DFT results

DFT-r2SCAN gives a (010)-oriented surface of CrB-type YCo (top layer Y, then Co) a work function Φ of 3.08 eV.
DFT-r2SCAN gives a (100)-oriented surface of Y5Al3C4 (yttrium aluminum carbide) [P4/mbm, no. 127] (top layer Y, then YAl) a work function Φ of 3.94 eV.
DFT-r2SCAN predicts that a (10-11)-oriented surface of Sc2RuAl3 intermetallic [P6_3/mmc, no. 194] (top layer a half layer of Ru, then 2 Al) has a work function Φ of 3.88 eV.
DFT-r2SCAN predicts that a (100)-oriented surface of full-Heusler Ni2TiIn (top layer 2 Ni, then TiIn) has a work function Φ of 4.51 eV.
DFT-r2SCAN predicts that the (10-11) surface of Fe3Al13 [R3c] (ending in Al over FeAl3) has a work function Φ of 4.40 eV.
DFT-r2SCAN predicts that a (101)-oriented surface of Hf3Si (hafnium silicide) [I4/mmm, no. 139] (top layer a half layer of Si, then Hf) has a work function Φ of 3.93 eV.
DFT-r2SCAN predicts that a (100)-oriented surface of type-II clathrate Ge (top layer 2 Ge, then 4 Ge) has a work function Φ of 5.05 eV. Measurements on Ge (diamond, Fd-3m) find a work function of 5 eV.
DFT-r2SCAN gives a (103)-oriented surface of SrMnNiP2 (strontium manganese nickel phosphide) [I-4m2, no. 119] (top layer Ni, then P) a work function Φ of 3.87 eV.
DFT-r2SCAN gives a (10-10)-oriented surface of YNiCu4 intermetallic [P-6m2, no. 187] (top layer YCu, then Ni) a work function Φ of 3.30 eV.
DFT-r2SCAN predicts that a (001)-oriented surface of TiNb5C5 (titanium niobium carbide) [C2/m, no. 12] (top layer NbC, then NbC and TiC) has a work function Φ of 3.60 eV.
DFT-r2SCAN gives the (100) surface of MoCoB [Pnma] (ending in half a plane of Mo over Mo) a work function Φ of 4.01 eV.
DFT-r2SCAN predicts that a (10-12)-oriented surface of TiCuSn intermetallic [P6_3mc, no. 186] (top layer Sn, then Cu and 2 Ti) has a work function Φ of 4.24 eV.
DFT-r2SCAN gives a (101)-oriented surface of LaAg8Al4 intermetallic [I4/mmm, no. 139] (top layer LaAg2Al2, then Ag) a work function Φ of 3.71 eV.
r²SCAN+rVV10 gives a (001)-oriented surface of KEuCu2Te4 (potassium europium copper telluride) [P4mm, no. 99] (top layer 2 Te, then Eu) a work function Φ of 5.11 eV.
DFT-r2SCAN gives a (10-10)-oriented surface of CaZnSi (calcium zinc silicide) [P6_3/mmc, no. 194] (top layer a half layer of Ca, then ZnSi) a work function Φ of 2.13 eV.
DFT-r2SCAN predicts that a (101)-oriented surface of B19 MoRh (top layer Mo, then Rh) has a work function Φ of 4.42 eV.
DFT-r2SCAN gives the (110) surface of V2NiRh3 [Cmmm] (ending in Rh over V, Rh and V) a work function Φ of 4.34 eV.
DFT-r2SCAN gives a (11-23)-oriented surface of LaIr3Si7 (lanthanum iridium silicide) [R-3c, no. 167] (top layer La, then Si) a work function Φ of 3.24 eV.
DFT-r2SCAN predicts that a (100)-oriented surface of cubic Laves phase YIr2 (top layer a half layer of Ir, then Y) has a work function Φ of 3.94 eV.
DFT-r2SCAN predicts that a (11-20)-oriented surface of hexagonal perovskite Ba3MgIr2O9 (top layer 3 O, then Ba3MgIr2O3) has a work function Φ of 4.58 eV.
DFT-r2SCAN gives a (110)-oriented surface of AgCu2MnSe4 (silver copper manganese selenide) [I-42m, no. 121] (top layer Se, then 2 Cu) a work function Φ of 5.73 eV.
DFT-r2SCAN gives the (111) surface of Ti7SiN8 [Fm-3m] (ending in 2 N (out of 3 N) over 4 Ti) a work function Φ of 5.03 eV.
DFT-r2SCAN predicts that a (111)-oriented surface of L21 ScPd2In (top layer a half layer of In, then Pd) has a work function Φ of 4.43 eV.
r²SCAN+rVV10 gives a (20-1)-oriented surface of MnTa2Se6 (manganese tantalum selenide) [C2/m, no. 12] (top layer Se, then 2 Se) a work function Φ of 5.16 eV.